{"compound": "amorphous SiO2 surface with OH at an areal density of 4.1 nm⁻²", "system": "adsorbed product of the step O-SiPh(OMe)2* + H2O → O-SiPh(OH)(OMe)* + MeOH (earlier: SiPh(OMe)3 binds at O-H and loses OMe as MeOH), coverage = 0.69/nm2", "method": "r²SCAN on r²SCAN+rVV10 geometries", "remark": "one small patch, and a learned potential made the glass; the surface is metastable, as it has a lower form; the product may have lower forms", "vacuum-level shift upon adsorption (vs. the adsorbate-free surface) [eV]": -0.34}
{"compound": "isolated Cu adatom at the A-type step (square microfacet) of Ru(0001)", "method": "r²SCAN+rVV10", "remark": "the slab's magnetism may be an artefact", "energy at the lower step edge relative to the terrace [eV]": -0.860}
{"compound": "diamond cubic Si", "system": "Zr at an interstitial site (Zr_i), charge 0, spin 1, about C3v symmetry, nucleus: Si with 4 Si at 2.33 to 2.35 Å, 4.54 Å from the atom with the most spin, mean of 6 alike", "method": "PBEsol on HSE06 geometries", "remark": "the ground state is unsure; not fully relaxed", "spin density integrated over the atom's Voronoi cell [electrons]": 0.010}
{"compound": "H-covered Ge(110) surface, apart from the reacting sites", "system": "reaction SiH2Cl* → SiH* + HCl(g) (elimination from an adsorbed fragment; the group's Cl leaves with one of its own H atoms) at two bonded surface atoms (Ge-SiH2Cl and Ge-H), periodic surface cell, 1.36 nm²", "method": "HSE06-D3(BJ)//r²SCAN+rVV10", "remark": "not checked against measurements", "reaction barrier [eV]": 2.73, "reverse barrier from the adsorbed products [eV]": 0.27, "ΔE‡_overall, largest rise from any state to a subsequent one, desorption step included [eV]": 2.79}
{"compound": "dissociation step *Al(CH3)I2 → *AlI2 + *CH3 on the (111) facet of Cu", "method": "rev-vdW-DF2", "remark": "this method missed its lab check", "reaction barrier measured from the adsorbed reactant [eV]": 1.26, "transition-state level on the energy profile, with the gas-phase reactant as zero [eV]": -0.98}
{"compound": "the reactant complex of the gas-phase insertion GaF3 + SiCl2 → Ga(SiCl2F)F2", "system": "singlet", "method": "r²SCAN-D4//ωB97X-D3(BJ)", "remark": "not checked against measurements", "enthalpy relative to the separated reactants at 298 K [kJ/mol]": -138.5}
{"compound": "zinc-blende AlP", "space_group": "F-43m, no. 216", "method": "RPBE//rev-vdW-DF2", "remark": "not checked against measurements; has imaginary modes", "formation energy per atom (from solid Al and black phosphorus) [eV per atom]": -0.65}
{"compound": "amorphous oxide of In and Ga in the atomic ratio 2:1", "system": "O atom (bonded to 3 In and 1 Ga; 3.75 Å from the defect) at interstitial H (charge +1; as a hydroxyl; nearest metals Ga at 2.4 Å, In at 2.7 Å, Ga at 2.8 Å, Ga at 3.0 Å and In at 3.2 Å)", "method": "r2SCAN meta-GGA", "remark": "such values missed their lab check; a learned potential made the glass", "C_Q (e²qQ/h) of ¹⁷O [MHz]": 2.36, "η_Q": 0.55}
{"compound": "Al3Sc", "space_group": "Pm-3m, no. 221", "system": "off-center substitutional F at the Al site", "method": "r²SCAN + defect scattering theory", "remark": "not checked against measurements", "residual resistivity per atomic percent in the dilute limit [μΩ cm per at.%]": 19.8}
{"compound": "two-atom system of uncharged Mn and As in free space", "system": "in the lowest electronic state located", "method": "scalar-relativistic r²SCAN", "excitation energy from the lowest to the next electron configuration found at 2 Å [eV]": 0.55, "excitation energy from the lowest to the next electron configuration found at 2.2 Å [eV]": 0.47}
{"compound": "amorphous Al2O3 with 7.2 OH per nm²", "system": "reaction O-H* + RuCpEt(CO)2 → O-Ru(C5H5)(CO)2* + C2H6 (RuCpEt(CO)2 = dicarbonyl(cyclopentadienyl)(ethyl)ruthenium), 1.11 nm² cell", "method": "ωB97M-V//r²SCAN+rVV10", "remark": "not checked against measurements; one patch of a glass that a learned potential made; the slab has a lower form", "final-state energy with products adsorbed, relative to reactants at infinite separation [eV]": -1.17, "reaction energy including product desorption, relative to the separated reactants [eV]": -0.94, "ΔE_des (gaseous product) [eV]": 0.23}
{"compound": "bond-breaking step that turns adsorbed HCHO into adsorbed CH2 plus oxygen adatom on Al/Ni-terminated NiAl(110)", "method": "optB88-vdW//rev-vdW-DF2", "remark": "not checked against measurements", "ΔE_r (each adsorbed species calculated separately) [eV]": -0.46}
{"compound": "Al(CH3)Cp adsorbed on Al-terminated RuAl(100)", "method": "rev-vdW-DF2", "remark": "this method missed its lab check", "formation energy referenced to solid Al and gas-phase CH4 and H2 [eV]": 5.45}
{"compound": "CH3Cl adsorbed on Ru/Si-terminated CsCl-type RuSi(110)", "method": "rev-vdW-DF2", "d_min(Cl–Ru), adsorbate Cl to surface Ru [Å]": 2.57, "length of the longest C-H bond within the adsorbed species [Å]": 1.10, "C-Cl bond length of the adsorbed species [Å]": 1.81}
{"compound": "monoclinic HfO2", "system": "vacancy-F pair (Vac_O–F_O), charge -2, spin 1/2, on the O site with 4 Hf at a mean 2.20 Å and the O site with 3 Hf at a mean 2.08 Å, about C1 symmetry, nucleus: Hf with 7 O at 2.06 to 2.23 Å, 3.95 Å from the atom with the most spin", "method": "DD-PBE0 on HSE06 geometries", "remark": "hardly checked against measurements for such a metal; the orbital term is left out, and may be large; the isotropic part lacks core polarization", "A_iso(¹⁷⁷Hf) [MHz]": 21.9, "b(¹⁷⁷Hf) in A∥ = a + 2b [MHz]": -0.80}
{"compound": "a-Si3N4 with 4.3 NH2/nm² and 4.3 NH/nm²", "system": "reaction [C8H17O3P]H* + MoCl5 → [C8H17O3P]MoCl4* + HCl at a full inhibitor layer of octylphosphonic acid (bound by OctPO3H2 + NH2* → PC8H18O3* + NH3; 4.3 per nm²), less one molecule per cell,, simulation cell cross-section 1.16 nm²", "method": "r²SCAN+rVV10", "remark": "an unconfirmed saddle; one patch of a glass that a learned potential made; the reference layer relaxed to a lower form; the slab has a lower form", "interatomic distance between the reacting hydrogen and chlorine atoms at the transition state [Å]": 1.41, "interatomic distance between the reacting molybdenum and oxygen atoms at the transition state [Å]": 2.11, "interatomic distance between the reacting oxygen and hydrogen atoms at the transition state [Å]": 1.49, "interatomic distance between the reacting molybdenum and chlorine atoms at the transition state [Å]": 2.55}